Simulation summary

Al4Ce in I4/mmm, No. 139 by RPBE => maximum site-projected spin moment 0.690 μB
As2H2Ni2O10Pb in C2/m, No. 12, fixed H2PbRu2As2O10 cell by DFT (LDA) => maximum site-projected spin moment 0.708 μB
FeO3Ti in R3m, No. 160 by DFT-PBE => maximum site-projected spin moment 3.433 μB, harmonic mean of the directional hole effective masses 1.060 m_e [experiment: FeO3Ti (R-3): ordered moment = 4 μB (for Fe, approximate, neutron diffraction)]
CdCuO3Zn in P4mm, No. 99 by HSE03 (remark: doubtful: a missing or small moment may come from starting with too little spin, or none) => maximum site-projected spin moment 0.003 μB
Fe4O9Sc2 in P21/c, No. 14 by PBE+U => maximum site-projected spin moment 4.250 μB
Co4Cu5Ni in P4/mmm, No. 123 by DFT-PBEsol => maximum site-projected spin moment 1.481 μB
F8FeRb2V in P2/c, No. 13 by PBE+U => maximum site-projected spin moment 4.420 μB
CrCsP2Te7 in C2, No. 5, +2% axial strain in the [100] direction by DFT-PBE => maximum site-projected spin moment 2.860 μB, E(ε) − E(0) 1.359 meV per atom, axial stress under uniaxial loading (tensile positive) 0.544 GPa
LiFeO2 in C2/m by DFT-r2SCAN => maximum site-projected spin moment 3.965 μB [experiment: LiFeO2 (tetragonal, I41/amd): ordered moment = 4.5 μB (for Fe, 77 K)]
titanium tribromide, 2D sheet by WC => maximum site-projected spin moment 0.818 μB
NbO4Ti in Pca21, No. 29, -2.4% isotropic strain within the (100) plane by DFT-PBEsol => maximum site-projected spin moment 0.351 μB
As2Ni9P3Sr in P63/mmc, No. 194 by DFT-PBE => maximum site-projected spin moment 0.000 μB
BaMnO2 in R-3m, No. 166 by DFT-PBE => maximum site-projected spin moment 4.451 μB
ErNi4Sb4Y3 in P-43m, No. 215 by SCAN => maximum site-projected spin moment 3.065 μB
BaGe2MnO7 in Cmcm, No. 63 by DFT-r2SCAN => maximum site-projected spin moment 2.520 μB
KRbMn2O3 in R-3m, at 3 GPa by DFT-HSE06 => maximum site-projected spin moment 3.563 μB
copper(II) hexafluorotitanate in P-1, No. 2, fixed CuSnF6 cell by DFT-PBEsol => maximum site-projected spin moment 0.742 μB
Co2O7Sb2 pyrochlore by PBE+U => maximum site-projected spin moment 2.770 μB
AlF5Mn in Immm, No. 71 by DFT-PBEsol => maximum site-projected spin moment 4.062 μB [experiment: AlF5Mn (phase not stated): ordered moment = 4.05 μB (for Mn, 1.2 K)]
K2NiO2 in I4/mmm, No. 139 by HSE03 => maximum site-projected spin moment 1.404 μB
vanadium diselenide, 2D sheet, fixed NbSe2 cell by DFT-PBEsol => maximum site-projected spin moment 0.961 μB
SbFeO2F2 in C2/c by DFT (LDA) => maximum site-projected spin moment 4.111 μB
B3Co7Y2 in P6/mmm, No. 191 by DFT-PBE => maximum site-projected spin moment 1.640 μB [experiment: ordered moment = 1.66 μB (for Co, Co 2c site, neutron diffraction)]
Ba2CoMnO5 in Ima2, No. 46 by DFT-r2SCAN => maximum site-projected spin moment 3.710 μB
B2MnMoRe in Pnnm, No. 58 by DFT-PBE => maximum site-projected spin moment 1.900 μB
NaO12Sr4V3 in Im-3m, No. 229 by PBE+U => maximum site-projected spin moment 0.000 μB
Sr2NiAsO6 in Fm-3m by DFT-r2SCAN => maximum site-projected spin moment 1.810 μB
LiRu4Co3O12 in Im-3 by DFT-r2SCAN => maximum site-projected spin moment 1.740 μB
ClFeI, 2D sheet by DFT-HSE06 => maximum site-projected spin moment 3.582 μB
Li3Mn2Si in Fd-3m, No. 227 by DFT-PBE => maximum site-projected spin moment 2.810 μB
CaEuHfO6Ti in F-43m, No. 216 by DFT-PBE => maximum site-projected spin moment 6.561 μB
Mn6O16Sr4W in I-4m2, No. 119 by PBE+U => maximum site-projected spin moment 3.910 μB